{"formula": "HfSi", "case": "(100) film, about 14 Å thick", "xc": "DFT (PBEsol)", "near-Fermi-level density of states (DOS, window half-width ≈ 0.2 eV) [states/eV per atom]": 0.504}